Simulation summary

transition-state theory on HSE06-D3(BJ)//r²SCAN+rVV10 gives the reaction WOCl4 → WOCl3* + Cl* at a full inhibitor layer of aniline (bound by aniline + OH* → C6H6N* + H2O; 4.5 per nm²), less one molecule per cell, on amorphous Al2O3 with 7.2 OH per nm² (1.11 nm² cell, gas at 10 Pa) (remark: not checked against measurements; from a constrained structure, not a true saddle; its electronic state is in doubt; one patch of a glass that a learned potential made; the product can fall back, so it assumes a further step that takes 1 s; the slab has a lower form; with estimated vibrations) a log10(r_net / s⁻¹) per site at 250 °C, competing reactions neglected of -26.5, a log10(r_net / s⁻¹) per site at 400 °C, competing reactions neglected of -23.9 and a log10(r_net / s⁻¹) per site at 550 °C, competing reactions neglected of -22.3. transition-state theory on r²SCAN+rVV10 gives the reaction C2H5S* → C2H4 + SH* at a full inhibitor layer of diethyl disulfide (bound by Et2S2 → 2 C2H5S*; 2.8 per nm²) on clean TiN (100) facet (1.78 nm² cell) (remark: this method missed its lab check on layers' densities and losses; a lower path may exist; the loss may only thin the layer; with estimated vibrations) a log10(r_net / s⁻¹) per site at 150 °C, competing reactions neglected of -9.0, a log10(r_net / s⁻¹) per site at 250 °C, competing reactions neglected of -4.5, a log10(r_net / s⁻¹) per site at 350 °C, competing reactions neglected of -1.5 and a log10(r_net / s⁻¹) per site at 450 °C, competing reactions neglected of 0.7. transition-state theory on r²SCAN+rVV10 predicts that the reaction N-H* + SiHCl3 → N-SiHCl2* + HCl on amorphous Si3N4 with 4.3 NH2 and 4.3 NH per nm² (1.16 nm² cell, gas at 10 Pa) (remark: this method missed its lab check on sticking probabilities; a lower path may exist; an adduct forms first, over the path's highest saddle; includes a surface proton's move; its edge-sharing tetrahedra may be unusually reactive; one patch of a glass that a learned potential made; the adsorbed by-product has given its proton to another atom; the slab has a lower form) has a log10(r_net / s⁻¹) per site at 150 °C, competing reactions neglected of 0.7, a log10(r_net / s⁻¹) per site at 250 °C, competing reactions neglected of 0.5, a log10(r_net / s⁻¹) per site at 350 °C, competing reactions neglected of 0.3 and a log10(r_net / s⁻¹) per site at 450 °C, competing reactions neglected of 0.2. transition-state theory on optB88-vdW//r²SCAN+rVV10 predicts that the reaction Hf(NMe2)4 → Hf(NMe2)3* + NMe2* (Hf(NMe2)4 = tetrakis(dimethylamido)hafnium) on bare β-Mo2N(001) (1.44 nm² cell, gas at 10 Pa) (remark: r2SCAN+rVV10 missed its lab check on sticking probabilities; its electronic state is in doubt; r2SCAN+rVV10's magnetism here may be an artefact; the product can fall back, so it assumes a further step that takes 1 s; the saddle may be that of another motion; the slab has a lower form; with estimated vibrations) has a log10(r_net / s⁻¹) per site at 150 °C, competing reactions neglected of -5.0, a log10(r_net / s⁻¹) per site at 250 °C, competing reactions neglected of -4.1, a log10(r_net / s⁻¹) per site at 350 °C, competing reactions neglected of -3.5 and a log10(r_net / s⁻¹) per site at 450 °C, competing reactions neglected of -3.1. transition-state theory on optB88-vdW//r²SCAN+rVV10 predicts that the reaction GaCl3 → GaCl2* + Cl* at a full inhibitor layer of aniline (bound by aniline + OH* → C6H6N* + H2O; 4.2 per nm²), less one molecule per cell, on amorphous HfO2 with 6.7 OH per nm² (1.19 nm² cell, gas at 10 Pa) (remark: not checked against measurements; in the adsorbed product the ligand only bridges to the surface; one patch of a glass that a learned potential made; the product can fall back, so it assumes a further step that takes 1 s; with estimated vibrations) has a log10(r_net / s⁻¹) per site at 150 °C, competing reactions neglected of -5.8, a log10(r_net / s⁻¹) per site at 250 °C, competing reactions neglected of -6.7 and a log10(r_net / s⁻¹) per site at 350 °C, competing reactions neglected of -7.8. transition-state theory on r²SCAN+rVV10 predicts that the reaction MoF6 → MoF4* + F* + F* at a full inhibitor layer of butanal (bound by butanal → C4H7O* + ½ H2; 5.9 per nm²), less one molecule per cell, on clean Mo(110) (1.54 nm² cell, gas at 10 Pa) (remark: not checked against measurements; from a constrained structure, not a true saddle; the adsorbed precursor is ionized, so this holds only at about one per cell; the inhibitors move aside, over an unknown barrier; the rate leaves out the wait in a deeper state, so may be far too fast; the top may be a constrained point on the way into the layer; with estimated vibrations) has a log10(r_net / s⁻¹) per site at 250 °C, competing reactions neglected of 4.2, a log10(r_net / s⁻¹) per site at 400 °C, competing reactions neglected of 4.1 and a log10(r_net / s⁻¹) per site at 550 °C, competing reactions neglected of 4.1. transition-state theory on optB88-vdW//r²SCAN+rVV10 predicts that the reaction HfCp(NMe2)3 → Hf(C5H5)(NMe2)2* + NMe2* (HfCp(NMe2)3 = (cyclopentadienyl)tris(dimethylamido)hafnium) on bare Pt(111) (1.07 nm² cell, gas at 10 Pa) (remark: r2SCAN+rVV10 missed its lab check on sticking probabilities; crowded by its periodic images; its electronic state is in doubt; other bonds change too; the product can fall back, so it assumes a further step that takes 1 s; the saddle covers only part of the step; the saddle may be that of another motion) has a log10(r_net / s⁻¹) per site at 150 °C, competing reactions neglected of 0.6, a log10(r_net / s⁻¹) per site at 250 °C, competing reactions neglected of 0.7, a log10(r_net / s⁻¹) per site at 350 °C, competing reactions neglected of 0.7 and a log10(r_net / s⁻¹) per site at 450 °C, competing reactions neglected of -0.4. transition-state theory on rev-vdW-DF2//r²SCAN+rVV10 gives the reaction MoCl5 → MoCl5* (in which the surface's Si-Ge bond parts) on hydrogen-passivated Si0.5Ge0.5(100)-(2×1) surface with a single H on every dimer atom (1.22 nm² cell, gas at 10 Pa) (remark: this method missed its lab check on sticking probabilities; a structure isn't fully relaxed; one random arrangement of the alloy; other bonds change too; the product can fall back, so it assumes a further step that takes 1 s; with estimated vibrations) a log10(r_net / s⁻¹) per site at 150 °C, competing reactions neglected of -11.3, a log10(r_net / s⁻¹) per site at 250 °C, competing reactions neglected of -11.7, a log10(r_net / s⁻¹) per site at 350 °C, competing reactions neglected of -11.9 and a log10(r_net / s⁻¹) per site at 450 °C, competing reactions neglected of -12.1. transition-state theory on optB88-vdW//r²SCAN+rVV10 gives the reaction CoCp2 → C10H9Co* + H* (by C-H scission; CoCp2 = bis(cyclopentadienyl)cobalt) at a full inhibitor layer of acetylacetone (enol) (bound by Hacac → C5H7O2* + ½ H2; 2.5 per nm²), less one molecule per cell, on clean Ru(0001) (1.57 nm² cell, gas at 10 Pa) (remark: not checked against measurements; assumes that the H is carried off; with estimated vibrations) a log10(r_net / s⁻¹) per site at 150 °C, competing reactions neglected of 4.3, a log10(r_net / s⁻¹) per site at 250 °C, competing reactions neglected of 4.2 and a log10(r_net / s⁻¹) per site at 350 °C, competing reactions neglected of 4.2. transition-state theory on optB88-vdW//r²SCAN+rVV10 predicts that the reaction [C6H5O]* + MoO2Cl2 → Cl* + [C6H5O]MoO2Cl at a full inhibitor layer of phenol (bound by phenol + OH* → C6H5O* + H2O; 4.1 per nm²), less one molecule per cell, on amorphous SiO2 surface bearing 4.1 OH groups per nm² (1.45 nm² cell, gas at 10 Pa) (remark: not checked against measurements; one patch of a glass that a learned potential made; the slab has a lower form; with estimated vibrations) has a log10(r_net / s⁻¹) per site at 250 °C, competing reactions neglected of -13.0, a log10(r_net / s⁻¹) per site at 400 °C, competing reactions neglected of -10.3 and a log10(r_net / s⁻¹) per site at 550 °C, competing reactions neglected of -8.6. transition-state theory on optB88-vdW//r²SCAN+rVV10 gives the reaction MoOF3* + H2 → MoHF3(OH)* on Cu2O(100) with 5.6 μ-OH/nm² (a copper native-oxide model) bearing the O-MoOF3* product of O-H* + MoOF4 → O-MoOF3* + HF (1.43 nm² cell, gas at 10 Pa) (remark: not checked against measurements; the precursor's own reaction is doubtful; the product can fall back, so it assumes a further step that takes 1 s; with estimated vibrations) a log10(r_net / s⁻¹) per site at 150 °C, competing reactions neglected of -25.9, a log10(r_net / s⁻¹) per site at 250 °C, competing reactions neglected of -23.2, a log10(r_net / s⁻¹) per site at 350 °C, competing reactions neglected of -21.3 and a log10(r_net / s⁻¹) per site at 450 °C, competing reactions neglected of -20.0. transition-state theory on r²SCAN+rVV10 gives the reaction [C6H6N]* + Ru(EtCp)(NC4H4) → EtCp* + [C6H6N]Ru(NC4H4) (Ru(EtCp)(NC4H4) = (ethylcyclopentadienyl)(pyrrolyl)ruthenium) at a full inhibitor layer of aniline (bound by aniline → C6H6N* + ½ H2; 5.4 per nm²) on clean Cu(111) (1.48 nm² cell, gas at 10 Pa) (remark: not checked against measurements; a higher saddle may lie on the way; a surface atom is drawn up, over an unknown barrier; no saddle was found; the products lie above the transition state; with estimated vibrations) a log10(r_net / s⁻¹) per site at 150 °C, competing reactions neglected of -53.4, a log10(r_net / s⁻¹) per site at 250 °C, competing reactions neglected of -42.6 and a log10(r_net / s⁻¹) per site at 350 °C, competing reactions neglected of -35.3.